ωB97M-V//r2SCAN+rVV10 predicts that the etch step (*Si)2(*SiH)SiF + HF(g) + HF(g) → (*Si)(*SiH)SiF2 + *SiH + HF(g) (HF breaking the Si-Si back bond, with a second HF as the proton's relay) on Si(100)-(2×1) surface with every surface dimer terminated by one H per atom (simulation cell with a 1.18 nm² cross-section parallel to the surface) (remark: not checked against measurements) has a total binding energy of the two co-adsorbed molecules before reaction (negative if bound) of -0.74 eV, an energy change of reaction, separated reactants to products after desorption of -0.89 eV, a reaction energy from the separated reactants to the adsorbed products, before desorption of -1.17 eV and an energy to desorb the gaseous product of 0.28 eV.